{"compound": "antiparallel bilayer of MoGe2N4 in AbBcBbA BaAcAaB stacking", "system": "sites labeled bottom to top, uppercase for anions and lowercase for cations", "method": "rev-vdW-DF2", "remark": "not checked against measurements", "distance from the top atomic plane of the lower layer to the bottom atomic plane of the upper layer [Å]": 2.801, "in-plane rigid-layer mode frequency [cm-1]": 20.7, "interlayer breathing mode frequency in the rigid-layer approximation [cm-1]": 29.0}